First-principles data

When aqueous [ScCl(H2O)5]²⁺ (octahedral, singlet) is calculated with ωB97M-V/SMD//B3LYP-D4 with no outer waters, the Sc charge in Knizia's intrinsic atomic orbital scheme is 1.39 e, the Cl ligand charge (IAO) is -0.48 e, the average H2O ligand charge (IAO) is 0.22 e and the most positive H atomic charge (IAO) is 0.452 e.